1. Fr2Na3Br5 (C2/m), neutral O interstitial, 30-atom cell: DFT-r2SCAN computed largest spacing between adjacent energy levels near the Fermi level 2.526 eV, computed HOMO-LUMO gap 1.722 eV
2. Zr4IrGa (P4/mcc), neutral Ga vacancy, 24-atom cell, from the pure elements: r²SCAN+SOC formation enthalpy 2.61 eV
3. BaMg4Ge2Si (P4/mmm), neutral Ge monovacancy, 32-atom supercell: DFT-r2SCAN density of states N(E) averaged over approximately EF ± 0.4 eV 0.142 states/eV per atom
4. Ga6AsP4Sb (P1): DFT (LDA) (remark: doubtful: it includes the strain energy of another functional's geometry) mixing energy relative to Ga6P5Sb and Ga6As5Sb in the Cm structure 0.364 meV per atom
5. Sr3AgIn, (001) film, about 11 Å thick ({110} on the underlying tetragonal axes), with Tl for the outermost In: HISS work function 2.97 eV
6. BaCu2Si (R-3m), neutral Cu monovacancy, 32-atom supercell: vdW-DF-cx density of states N(E) averaged over approximately EF ± 0.4 eV 0.448 states/eV per atom
7. hexagonal zirconium(II) oxide(10-11) slab, 5.2 Å thick film: DFT-PBEsol density of states N(E) averaged over approximately EF ± 0.2 eV 0.595 states/eV per atom
8. Ga5P2Sb3(11-20) slab (R3m), 6.2 Å thick film: DFT-PBEsol IP 4.90 eV